First-principles data

Crystal	Space group	Theory	Reflectance (450 nm) [%]	Reflectance (550 nm) [%]	Reflectance (633 nm) [%]	Reflectance (650 nm) [%]
ScPd2Au	Pmmn, No. 59	r2SCAN	49	47	47	46
Sc6CoIn2	P-62m, No. 189	r2SCAN	45	43	50	50
NaLaCu2P2	P-3m1	r2SCAN	32	36	43	44
LaMgAuAl2	Imm2, No. 44	r2SCAN	56	59	60	60